DFT results

At the DFT (LDA) level, rock salt ZnO with uncompensated vacancies on 4.17% of the O sites (stress-free, Zn48O46 cell) (remark: not checked against measurements) shows a lattice constant a of 4.207 Å.
According to transition-state theory on ωB97M-V//r2SCAN+rVV10, HfCl4 adsorbed on a full inhibitor layer of acetic acid (bound by AcOH + OH* → C2H3O2* + H2O; 6.7 per nm²), less one molecule per cell, on a-HfO2 (6.7 OH/nm²) (1.19 nm² cell) (remark: not checked against measurements; one patch of a glass that a learned potential made; with estimated vibrations) has a Arrhenius activation energy of molecular desorption (250 °C) of 1.79 eV, a log10 of the rate constant of molecular desorption in s⁻¹ (150 °C) of -3.1, a log10 of the rate constant of molecular desorption in s⁻¹ (250 °C) of 0.9 and a log10 of the rate constant of molecular desorption in s⁻¹ (350 °C) of 3.7.